At the r2SCAN level, interstitial H (charge 0; as H on metal; nearest metals Zn at 1.8 Å, Zn at 1.8 Å, In at 2.7 Å, Ga at 2.9 Å and In at 3.1 Å) in a-InGaZnO4 at a low density of 4.75 g/cm³ (remark: not checked against measurements; a learned potential made the glass; the structure isn't a minimum in HSE06; this form is never the stable one in HSE06) shows an rms width of the whole ESR spectrum from In, Ga and H hyperfine coupling of 14.9 mT, an overall ESR hyperfine broadening from In, Ga and H nuclei (standard deviation σ, single dominant nucleus excluded) of 7.1 mT and a spin participation ratio (as a fraction of a cell of about 170 atoms) of 0.048.